{"compound": "α-cristobalite SiO2(101) with 4.9 single silanols per nm²", "system": "gain peak (mostly the O-H stretch of OH bonded to Si) in the infrared difference spectrum (after less before, reacting groups only, field normal to the surface, 20 cm-1 line width) of the step O-MoOCl3* + H2S → O-MoOCl2(SH)* + HCl (earlier: MoOCl4 binds at O-H and loses Cl as HCl), 1.6 nm² cell", "method": "r2SCAN+rVV10", "remark": "such values missed their lab check in r2SCAN+rVV10; the product may have lower forms", "harmonic normal-mode frequency [1/cm]": 3808}